First-principles data

At the r2SCAN meta-GGA level, BaAg3Au (I4mm) shows a mean Bader basin volume (Ba) of 27.1 Å³, a mean Bader basin volume (Ag) of 22.8 Å³ and a mean Bader basin volume (Au) of 27.2 Å³. At the r2SCAN meta-GGA level, Ti8MnSi2 (Immm) shows a mean Bader basin volume (Ti) of 12.5 Å³, a mean Bader basin volume (Mn) of 21.6 Å³ and a mean Bader basin volume (Si) of 24.5 Å³. At the r2SCAN+rVV10 level, TeSe2 (P21/c) shows a mean Bader basin volume (Te) of 32.9 Å³ and a mean Bader basin volume (Se) of 28.5 Å³. At the r2SCAN+rVV10 level, LiBiO2 (P4/nmm) shows a mean Bader basin volume (Li) of 2.9 Å³, a mean Bader basin volume (Bi) of 20.3 Å³ and a mean Bader basin volume (O) of 15.8 Å³.